DFT results

α-CaF<sub>2</sub>, chlorine on the fluorine site
functional: r2SCAN with HSE06 band edges
PL FWHM (300 K, electron capture, initial charge +1): 0.86 eV

Ga5P3Se3 [Pmm2], P on Se's site, site 2h at 0.5 0.34 0.73, in the growth that favours it most
functional: r2SCAN with HSE06 band edges
remark: further charges may be stable
formation energy (charge 0, Fermi level at VBM): 0.86 eV
formation energy (charge -1, Fermi level at VBM): 1.24 eV

V<sub>3</sub>Se<sub>4</sub> [No. 12], neutral selenium vacancy, 4i, frac. coords. 0.11 0 0.45, μ_Se at the Se-rich limit
functional: r2SCAN
E<sub>form</sub>: 3.39 eV

diamond cubic Si, selenium at a substitutional site complexed with an interstitial nickel atom
functional: r2SCAN
(2+/+) level relative to the valence band maximum: 0.14 eV
(+/0) level relative to the valence band maximum: 0.43 eV